Hf8Al4CN3 (P-3m1) / SevenNet-l3i5 (machine-learned potential) / bulk modulus K: 144 GPa
Li2SrTaNbO7 (Cmmm, #65) / SevenNet-l3i5 (machine-learned potential) / shear modulus (VRH average): 70.80 GPa / Young's modulus (Voigt–Reuss–Hill average): 174.6 GPa / maximum phonon frequency at Γ (simulation cell): 866.6 cm-1 / ΔE vs. I4mm order: 0.599 meV/atom
Be2YN2Cl (P-6m2, #187), +1.6% biaxial strain in the (0001) plane, other dimensions held / PBE / calculated lowest direct bandgap: 1.865 eV
InAlAsN (Pmm2, #25), +0.75% biaxial strain in the (001) plane / PBE (remark: doubtful: the k-mesh, or the interpolation on it, may be too coarse) / density of states within about 0.2 eV of the Fermi energy: 0.272 states/eV per atom